{"compound": "Al₂Mn₃PdZr₂", "space_group": "P3m1, #156", "method": "HSEsol", "volume [Å³/atom]": 17.4}